Relaxed structures from a DFT study of CHC adsorbed on Rh(111) precovered with 4.0 C per nm²

They can include metastable forms and reference structures, such as a clean host or a free molecule. Learned potentials proposed many of the starting structures, and made any amorphous part.

A slab (C6HRh64), relaxed in rev-vdW-DF2 with the first 32 atoms held:
71
Lattice="10.7803 0 0 -5.3901 9.336 0 0 0 22.5" pbc="T T F"
Rh 0 1.556 6
Rh 2.695 1.556 6
Rh 5.39 1.556 6
Rh 8.085 1.556 6
Rh -1.347 3.89 6
Rh 1.347 3.89 6
Rh 4.043 3.89 6
Rh 6.738 3.89 6
Rh -2.695 6.224 6
Rh 0 6.224 6
Rh 2.695 6.224 6
Rh 5.39 6.224 6
Rh -4.043 8.558 6
Rh -1.348 8.558 6
Rh 1.348 8.558 6
Rh 4.043 8.558 6
Rh 1.347 0.778 8.2
Rh 4.043 0.778 8.2
Rh 6.738 0.778 8.2
Rh 9.433 0.778 8.2
Rh 0 3.112 8.2
Rh 2.695 3.112 8.2
Rh 5.39 3.112 8.2
Rh 8.085 3.112 8.2
Rh -1.347 5.446 8.2
Rh 1.347 5.446 8.2
Rh 4.043 5.446 8.2
Rh 6.738 5.446 8.2
Rh -2.695 7.78 8.2
Rh 0 7.78 8.2
Rh 2.695 7.78 8.2
Rh 5.39 7.78 8.2
Rh -0.004 0.013 10.347
Rh 8.083 4.665 10.344
Rh 2.701 0.01 10.369
Rh 5.392 0.009 10.391
Rh 8.085 0.006 10.37
Rh 1.359 2.338 10.392
Rh 4.047 2.336 10.36
Rh 6.74 2.335 10.379
Rh 9.43 2.334 10.371
Rh -0.008 4.666 10.362
Rh 2.684 4.659 10.371
Rh 5.391 4.665 10.364
Rh -1.349 6.996 10.361
Rh 1.345 7.014 10.358
Rh 4.046 7.003 10.367
Rh 6.725 7.002 10.377
Rh 5.34 6.221 12.521
Rh -1.399 8.515 12.53
Rh 2.649 1.543 12.603
Rh -0.009 1.629 12.619
Rh 8.093 1.567 12.648
Rh -1.335 3.867 12.607
Rh 1.302 3.879 12.627
Rh 6.685 3.918 12.588
Rh 4.039 3.964 12.615
Rh -2.698 6.298 12.603
Rh -0.023 6.289 12.596
Rh 2.722 6.269 12.625
Rh -3.996 8.541 12.61
Rh 4.023 8.525 12.595
Rh 5.383 1.544 12.76
Rh 1.329 8.516 12.764
C 10.771 0.002 13.604
C 8.057 4.683 13.604
C 3.925 2.412 13.661
C 6.851 0.773 13.77
C 1.302 5.331 13.879
C 1.373 6.634 14.255
H 1.393 7.147 15.217

A slab (C6HRh64), relaxed in rev-vdW-DF2 with the first 32 atoms held:
71
Lattice="10.7803 0 0 -5.3901 9.336 0 0 0 22.5" pbc="T T F"
Rh 0 1.556 6
Rh 2.695 1.556 6
Rh 5.39 1.556 6
Rh 8.085 1.556 6
Rh -1.347 3.89 6
Rh 1.347 3.89 6
Rh 4.043 3.89 6
Rh 6.738 3.89 6
Rh -2.695 6.224 6
Rh 0 6.224 6
Rh 2.695 6.224 6
Rh 5.39 6.224 6
Rh -4.043 8.558 6
Rh -1.348 8.558 6
Rh 1.348 8.558 6
Rh 4.043 8.558 6
Rh 1.347 0.778 8.2
Rh 4.043 0.778 8.2
Rh 6.738 0.778 8.2
Rh 9.433 0.778 8.2
Rh 0 3.112 8.2
Rh 2.695 3.112 8.2
Rh 5.39 3.112 8.2
Rh 8.085 3.112 8.2
Rh -1.347 5.446 8.2
Rh 1.347 5.446 8.2
Rh 4.043 5.446 8.2
Rh 6.738 5.446 8.2
Rh -2.695 7.78 8.2
Rh 0 7.78 8.2
Rh 2.695 7.78 8.2
Rh 5.39 7.78 8.2
Rh 2.688 0.001 10.345
Rh 2.685 4.668 10.344
Rh 0 0.012 10.366
Rh 5.397 0.006 10.373
Rh 8.082 0.002 10.37
Rh 1.348 2.323 10.388
Rh 4.034 2.333 10.377
Rh 6.745 2.331 10.368
Rh 9.423 2.334 10.379
Rh -0.002 4.668 10.369
Rh 5.374 4.667 10.37
Rh 8.082 4.658 10.371
Rh -4.043 7.007 10.364
Rh -1.357 7.006 10.362
Rh 1.338 6.999 10.362
Rh 4.045 6.999 10.383
Rh 5.398 6.258 12.543
Rh 5.335 1.533 12.595
Rh 0.012 1.61 12.599
Rh 2.67 1.588 12.596
Rh 1.298 3.856 12.607
Rh 4.053 3.889 12.6
Rh 6.692 3.963 12.597
Rh 2.674 6.286 12.601
Rh -4.105 8.509 12.608
Rh -1.311 8.545 12.6
Rh 1.304 8.503 12.555
Rh 4.006 8.507 12.635
Rh -1.342 3.896 12.667
Rh -2.76 6.223 12.658
Rh -0.001 6.262 12.657
Rh 8.057 1.524 12.754
C 2.668 4.681 13.606
C -2.706 9.319 13.595
C 6.579 2.432 13.651
C -1.376 5.477 13.707
C 9.699 0.852 13.954
C 8.637 0.129 14.335
H 2.713 9.164 15.232

A slab (C6HRh64), relaxed in rev-vdW-DF2 with the first 32 atoms held:
71
Lattice="10.7803 0 0 -5.3901 9.336 0 0 0 22.5" pbc="T T F"
Rh 0 1.556 6
Rh 2.695 1.556 6
Rh 5.39 1.556 6
Rh 8.085 1.556 6
Rh -1.347 3.89 6
Rh 1.347 3.89 6
Rh 4.043 3.89 6
Rh 6.738 3.89 6
Rh -2.695 6.224 6
Rh 0 6.224 6
Rh 2.695 6.224 6
Rh 5.39 6.224 6
Rh -4.043 8.558 6
Rh -1.348 8.558 6
Rh 1.348 8.558 6
Rh 4.043 8.558 6
Rh 1.347 0.778 8.2
Rh 4.043 0.778 8.2
Rh 6.738 0.778 8.2
Rh 9.433 0.778 8.2
Rh 0 3.112 8.2
Rh 2.695 3.112 8.2
Rh 5.39 3.112 8.2
Rh 8.085 3.112 8.2
Rh -1.347 5.446 8.2
Rh 1.347 5.446 8.2
Rh 4.043 5.446 8.2
Rh 6.738 5.446 8.2
Rh -2.695 7.78 8.2
Rh 0 7.78 8.2
Rh 2.695 7.78 8.2
Rh 5.39 7.78 8.2
Rh 8.077 4.668 10.349
Rh -2.692 9.333 10.348
Rh 5.385 0.011 10.365
Rh 1.355 2.329 10.366
Rh 4.042 2.323 10.379
Rh 6.74 2.342 10.367
Rh 9.422 2.333 10.379
Rh 0 4.681 10.382
Rh 2.704 4.673 10.361
Rh 5.38 4.681 10.387
Rh -4.031 7.001 10.371
Rh -1.342 6.994 10.371
Rh 1.363 7 10.405
Rh 4.043 6.995 10.354
Rh -5.378 9.331 10.372
Rh 2.69 9.33 10.362
Rh -0.026 1.578 12.546
Rh 0.021 6.259 12.543
Rh 8.126 1.511 12.648
Rh 2.694 1.593 12.602
Rh 5.364 1.604 12.594
Rh -1.31 3.84 12.61
Rh 1.268 3.838 12.603
Rh 4.075 3.833 12.615
Rh 6.704 3.873 12.629
Rh -2.665 6.245 12.607
Rh 5.45 6.217 12.591
Rh -4.063 8.543 12.599
Rh -1.279 8.508 12.618
Rh 4.084 8.627 12.611
Rh 2.689 6.22 12.736
Rh 1.361 8.532 12.653
C -2.681 4.666 13.631
C -2.676 9.323 13.596
C 2.653 4.509 13.654
C 4.185 7.073 13.655
C 6.521 0.922 13.93
C 7.6 0.229 14.309
H 2.724 9.236 15.207

A slab (C6HRh64), relaxed in rev-vdW-DF2 with the first 32 atoms held:
71
Lattice="10.7803 0 0 -5.3901 9.336 0 0 0 22.5" pbc="T T F"
Rh 0 1.556 6
Rh 2.695 1.556 6
Rh 5.39 1.556 6
Rh 8.085 1.556 6
Rh -1.347 3.89 6
Rh 1.347 3.89 6
Rh 4.043 3.89 6
Rh 6.738 3.89 6
Rh -2.695 6.224 6
Rh 0 6.224 6
Rh 2.695 6.224 6
Rh 5.39 6.224 6
Rh -4.043 8.558 6
Rh -1.348 8.558 6
Rh 1.348 8.558 6
Rh 4.043 8.558 6
Rh 1.347 0.778 8.2
Rh 4.043 0.778 8.2
Rh 6.738 0.778 8.2
Rh 9.433 0.778 8.2
Rh 0 3.112 8.2
Rh 2.695 3.112 8.2
Rh 5.39 3.112 8.2
Rh 8.085 3.112 8.2
Rh -1.347 5.446 8.2
Rh 1.347 5.446 8.2
Rh 4.043 5.446 8.2
Rh 6.738 5.446 8.2
Rh -2.695 7.78 8.2
Rh 0 7.78 8.2
Rh 2.695 7.78 8.2
Rh 5.39 7.78 8.2
Rh 4.04 7.005 10.347
Rh 2.689 0.016 10.353
Rh 5.384 0.011 10.364
Rh 8.083 0.005 10.365
Rh 10.769 0.014 10.352
Rh -1.343 2.35 10.362
Rh 1.344 2.339 10.418
Rh 4.017 2.327 10.37
Rh 6.733 2.36 10.378
Rh -2.684 4.671 10.402
Rh 0 4.658 10.361
Rh 2.698 4.661 10.376
Rh 5.386 4.661 10.37
Rh -4.037 7.002 10.366
Rh -1.358 6.99 10.367
Rh 1.356 7 10.366
Rh 6.751 3.949 12.541
Rh -4.146 8.524 12.519
Rh -1.281 8.511 12.54
Rh 1.317 8.586 12.54
Rh 0.007 1.519 12.602
Rh 5.426 1.541 12.614
Rh 7.993 1.515 12.598
Rh 1.402 3.874 12.617
Rh 4.054 3.917 12.612
Rh 2.659 6.208 12.602
Rh 5.439 6.181 12.614
Rh 0.035 6.301 12.586
Rh 4.006 8.601 12.606
Rh -1.372 3.919 12.743
Rh -2.728 6.279 12.732
Rh 2.666 1.47 12.908
C 9.377 2.204 13.638
C 0.122 4.773 13.649
C 4.044 6.997 13.599
C 4.152 2.409 13.7
C -2.796 9.018 13.826
C -2.359 7.753 14.201
H -2.034 7.378 15.177
